First-principles data

anatase-type zirconium oxide was studied in the RPA on the bulk modulus (on r2SCAN's orbitals), where its bulk modulus by the RPA equals 185 GPa. Experiment gives ZrO2 (ZrO2 type, 7-coordinated, P21/c) a bulk modulus of 210 GPa.
NbNiSi [Cmcm, No. 63] was studied in the RPA on the bulk modulus (on r2SCAN's orbitals), where its bulk modulus by the RPA equals 216 GPa.
Hf3TaSb4 [R3, No. 146] was studied in the RPA on the bulk modulus (on r2SCAN's orbitals), where its bulk modulus by the RPA equals 141 GPa.
Within the RPA on the bulk modulus (on r2SCAN's orbitals), galena (lead sulphide) is found to have a bulk modulus by the RPA of 64 GPa. Measurements on it find a bulk modulus of 52.8 GPa.
Ag2SnTe3 [Immm, No. 71] was studied in the RPA on the bulk modulus (on r2SCAN's orbitals), where its bulk modulus by the RPA equals 62 GPa.
Cu4AgZn4Ga [P4/m, No. 83] was studied in the RPA on the bulk modulus (on r2SCAN's orbitals), where its bulk modulus by the RPA equals 121 GPa.
Within the RPA on the bulk modulus (on r2SCAN's orbitals), yttrium trifluoride (YF3) [Cmcm, No. 63] is found to have a bulk modulus by the RPA of 121 GPa.
Ti3V2MoB12 [P6/mmm, No. 191] was studied in the RPA on the bulk modulus (on r2SCAN's orbitals), where its bulk modulus by the RPA equals 269 GPa.
Within the RPA on the bulk modulus (on r2SCAN's orbitals), α-chromic oxide is found to have a bulk modulus by the RPA of 234 GPa. Measurements on Cr2O3 (R-3c) find a bulk modulus of 224 GPa (corundum).
Within the RPA on the bulk modulus (on r2SCAN's orbitals), AlB2-type titanium diboride is found to have a bulk modulus by the RPA of 252 GPa. In experiments on TiB2 (P6/mmm), the bulk modulus is 244 GPa.
Zr4BN3 [Pm-3m, No. 221] was studied in the RPA on the bulk modulus (on r2SCAN's orbitals), where its bulk modulus by the RPA equals 235 GPa.
WReC2 [R-3m] was studied in the RPA on the bulk modulus (on r2SCAN's orbitals), where its bulk modulus by the RPA equals 318 GPa.